Formula & System & Method & Remark & Result \\
\hline
otherwise unpassivated AlAs(110) surface & reaction AsH2* → AsH* + H* (decomposition of an adsorbed fragment; the group's H moves to a surface As atom that is three or more bonds from its site) at two bonded surface atoms (Al-AsH2 and As-H), slab model with a 1.36 nm² lateral cell & transition-state theory on RPBE//r2SCAN+rVV10 & r2SCAN+rVV10 missed its lab check on barriers; a lower path may exist & log10 of the rate constant of crossing the barrier in s⁻¹ (400 °C) 1.6; log10 of the rate constant of crossing the barrier in s⁻¹ (550 °C) 3.6; log10 of the rate constant of crossing the barrier in s⁻¹ (700 °C) 4.9 \\
Br-Ge(100) surface (2×1, 1 Br on each dimer atom) & etch step (*Ge)GeBr3 + HBr(g) → *GeH + GeBr4(g) (HBr breaking the last Ge-Ge back bond; once the site has reacted with 2 Br2), simulation box with 1.28 nm² in-plane area & transition-state theory on RPBE//r2SCAN+rVV10 & r2SCAN+rVV10 missed its lab check on barriers; a barrierless path may exist; a higher saddle may lie on the way; includes the strain of a crowded layer; other bonds change too; the saddle covers only a later part of the step & log10 of the rate constant of crossing the barrier in s⁻¹ (from the start of the path, 25 °C) -13.3; log10 of the rate constant of crossing the barrier in s⁻¹ (from the start of the path, 250 °C) -2.9; log10 of the rate constant of crossing the barrier in s⁻¹ (from the start of the path, 600 °C) 2.7 \\
bare TiN(100) surface & reaction SiH2I2 → SiH2I* + I* (dissociative adsorption), slab model with a 1.16 nm² lateral cell & transition-state theory on r2SCAN+rVV10 & this method missed its lab check on barriers; a barrierless path may exist; its electronic state is in doubt & log10 of the rate constant of crossing the barrier in s⁻¹ (from the adsorbed state, 100 °C) 11.0; log10 of the rate constant of crossing the barrier in s⁻¹ (from the adsorbed state, 200 °C) 11.3; log10 of the rate constant of crossing the barrier in s⁻¹ (from the adsorbed state, 300 °C) 11.4; log10 of the rate constant of crossing the barrier in s⁻¹ (from the adsorbed state, 400 °C) 11.5 \\
β-Si$_{3}$N$_{4}$(0001) surface with 6.0 NH$_{2}$/nm² and 6.0 NH/nm² & reaction N-H* + BEt3 → N-BEt2* + C2H6 (first ligand exchange), simulation box cross-sectional area: 1.50 nm2 & transition-state theory on HSE06-D3(BJ)//r2SCAN+rVV10 with a CCSD(T) cluster correction & r2SCAN+rVV10 missed its lab check on barriers & log10 of the rate constant of crossing the barrier in s⁻¹ (from the adsorbed state, 100 °C) -8.8; log10 of the rate constant of crossing the barrier in s⁻¹ (from the adsorbed state, 200 °C) -4.1; log10 of the rate constant of crossing the barrier in s⁻¹ (from the adsorbed state, 300 °C) -1.1; log10 of the rate constant of crossing the barrier in s⁻¹ (from the adsorbed state, 400 °C) 1.1 \\
hydroxylated α-cristobalite SiO$_{2}$(101) (single silanols, 4.9 OH/nm²) & reaction In-O-H* + Zr(NMe2)4 → In-O-Zr(NMe2)3* + HNMe2 (next cycle's ligand exchange; following O-H* + InMe3 → O-InMe2* + CH4 and then O-InMe2* + H2O → O-InMe(OH)* + CH4 and then O-InMe(OH)* + H2O → O-In(OH)2* + CH4; the grafted In is bonded to one O and one OH of the surface), simulation box cross-sectional area: 1.63 nm2 & transition-state theory on RPBE//r2SCAN+rVV10 & r2SCAN+rVV10 missed its lab check on barriers; a barrierless path may exist; a lower path may exist; the starting surface has a lower form & log10 of the rate constant of crossing the barrier in s⁻¹ (from the adsorbed state, 100 °C) 10.1; log10 of the rate constant of crossing the barrier in s⁻¹ (from the adsorbed state, 200 °C) 10.4; log10 of the rate constant of crossing the barrier in s⁻¹ (from the adsorbed state, 300 °C) 10.6; log10 of the rate constant of crossing the barrier in s⁻¹ (from the adsorbed state, 400 °C) 10.7 \\
hydroxylated rutile SnO2(110), with 4.7 terminal OH and 4.7 bridging OH per nm² & reaction O-InMe(dmp)* + H2O → O-In(OH)(dmp)* + CH4 (co-reactant's ligand exchange; following O-H* + InMe2(dmp) → O-InMe(dmp)* + CH4; the grafted In is bonded to two OH of the surface; dmp = 3-dimethylaminopropyl), 1.29 nm² cell & transition-state theory on HSE06-D3(BJ)//r2SCAN+rVV10 & r2SCAN+rVV10 missed its lab check on barriers; a higher saddle may lie on the way; a lower path may exist; sensitive to the slab's thickness & log10 of the rate constant of crossing the barrier in s⁻¹ (from the adsorbed state, 300 °C) -0.8; log10 of the rate constant of crossing the barrier in s⁻¹ (from the adsorbed state, 400 °C) 1.2 \\
Si$_{0.5}$Ge$_{0.5}$(100)-2×1 with one H saturating the dangling bond of each dimer atom & etch step (*Ge)(*GeH)(*Si)Si(OH) + H2O(g) → (*Ge)(*Si)Si(OH)2 + *GeH2 (H2O breaking the Si-Ge dimer bond), target Si bound before the step to O at 1.66 Å, another Si at 2.36 Å and two Ge neighbours at 2.40 and 2.46 Å, 2.46 Å bond severed, in-plane cell area 1.22 nm² & transition-state theory on r2SCAN+rVV10 & this method missed its lab check on barriers; one random arrangement of the alloy & log10 of the rate constant of crossing the barrier in s⁻¹ (from the adsorbed state, 25 °C) -8.2; log10 of the rate constant of crossing the barrier in s⁻¹ (from the adsorbed state, 250 °C) 0.5; log10 of the rate constant of crossing the barrier in s⁻¹ (from the adsorbed state, 600 °C) 5.1 \\
silicon (100)-(2×1) surface, dimer dangling bonds each saturated by one H & reaction Si-H* + V(NMe2)4 → Si-V(NMe2)3* + HNMe2 (ligand exchange on a hydrogen-ended surface), slab model with a 1.18 nm² lateral cell & transition-state theory on HSE06-D3(BJ)//r2SCAN+rVV10 with a ωB97M-V cluster correction & not checked against measurements; a lower path may exist & log10 of the rate constant of crossing the barrier in s⁻¹ (from the adsorbed state, 100 °C) -1.0; log10 of the rate constant of crossing the barrier in s⁻¹ (from the adsorbed state, 200 °C) 1.8; log10 of the rate constant of crossing the barrier in s⁻¹ (from the adsorbed state, 300 °C) 3.7; log10 of the rate constant of crossing the barrier in s⁻¹ (from the adsorbed state, 400 °C) 5.0 \\